Computed values

Compound & Symmetry & Case & Method & Result \\
\hline
WTi3O8 & Immm & +2.4% biaxial strain in the (001) plane & r²SCAN & magnetic moment 0.2 Bohr magnetons per atom \\
NaAs$_3$O$_4$I$_2$ & Amm2 & at 8 GPa & TASK & directionally averaged hole effective mass (harmonic mean) 0.494 m_0 \\